{"compound": "Ru(0001) (clean surface)", "system": "reaction SiMe2(C2H4CF3)(NMe2) → C7H15F3NSi* + H* (by C-H scission; SiMe2(C2H4CF3)(NMe2) = (dimethylamino)dimethyl(3,3,3-trifluoropropyl)silane), 1.01 nm² cell", "method": "r2SCAN+rVV10", "remark": "crowded by its periodic images", "Bader charge of the reacting Ru atom at the transition state [e]": 0.06, "Bader charge of the reacting C atom at the transition state [e]": -0.96, "Bader charge of the reacting H atom at the transition state [e]": -0.02}